* tetragonal TaNi₂Si₂ (No. 139): LDA volume 12.3 Å³ per atom